First-principles data

PBEsol predicts that Cd2 Ge1 N4 Si1 (I-4) has an electron effective mass of 0.21 m0.
HSE06 predicts that Ba2 O6 Rh1 Ta1 (Fm-3m) (remark: doubtful) has a directional harmonic mean hole mass ⟨1/m_h*⟩⁻¹ of 2.015 m0.
WC predicts that Mo1 Ni1 Rh1 (P63/mmc) has a density of electronic states g(E) within roughly 0.2 eV on either side of the Fermi level of 1.579 states/eV per atom, a spin polarization around the Fermi energy of 12.39 % and a maximum site-projected spin moment of 0.293 μ_B.
PET-OMAD-S+D3(BJ) (machine-learned potential) predicts that Al1 Ga1 In1 P3 (Cm) has a Debye temperature (elastic) of 366.4 K.